- akimotoite (magnesium metasilicate) (R-3), +1.5% biaxial strain in the (0001) plane: HSE06@PBE computed lowest direct band-gap energy E_dir 7.735 eV; vs lab value: unstrained MgSiO3 (enstatite, Pbca): band gap 8.8 eV (300 K, normal-incidence specular reflectance)
- Al2TeSe (R3m): LDA frequency of the lowest Γ-point optical mode (negative values denote imaginary frequencies) 54.50 cm^-1